DFT results

We ran r²SCAN+D3(BJ)-ATM+SOC on a Ca-on-Mg substitution in AuCuMgO₄ in Imma, No. 74 (1 of 4 replaced) (remark: doubtful: it includes the strain energy of another functional's geometry) and found that its substitutional energy is -0.8 eV.
We ran HSE06 hybrid DFT on a Cl-on-Se substitution (site 1 of 2) in BaLi₂SSe₃Si in Cm, No. 8 (1 of 12 replaced) and found that its substitutional energy is 0.7 eV.
We ran GGA-PBEsol on Cd substituting for Mg in Mg2Pd8Zn in Cmmm (1 in 6) and found that its substitutional energy is 0.8 eV.
When an As-on-Si substitution in Al₁₃Cr₄Si₄ in I4̄m2, No. 119 (1 of 8 replaced) is calculated with r2SCAN meta-GGA (remark: doubtful), the substitutional energy is 0.2 eV.